Computed values

| Compound | Case | Method | Remark | Binding energy before reaction (negative if bound) [eV] | Reaction energy with both reactants and products at infinite separation [eV] | E_rxn with the gaseous product still adsorbed, relative to the separated reactants [eV] | Desorption energy E_des (gaseous product) [eV] |
|---|---|---|---|---|---|---|---|
| α-cristobalite SiO2(101) with 4.9 single silanols per nm² | reaction O-SiMe2(NMe2)* + NH2 → O-SiMe(NMe2)(CH2)* + NH3 (hydrogen abstraction by a radical; following O-H* + SiMe2(NMe2)2 → O-SiMe2(NMe2)* + HNMe2; the grafted Si is bonded to one O of the surface), 1.63 nm² cell | rev-vdW-DF2//r2SCAN+rVV10 | not checked against measurements | -0.20 | -0.32 | -0.45 | 0.12 |